Calculations on a single Y adatom on the Au(100) surface with r²SCAN+rVV10 (remark: the adatom is metastable, as it's lower once it enters or rearranges the surface) yield an energy change on exchange with a top-layer atom of -1.216 eV.